First-principles data

At the HSE06 on r2SCAN+rVV10 geometries level, wurtzite Ga0.75Sc0.25N with La on 16.7% of the cation sites (stress-free, one quasi-random Ga28Sc12La8N48 cell, lowest unconstrained path found for polarization reversal in 48 formula units) shows a computed band gap (at the transition state) of 2.62 eV.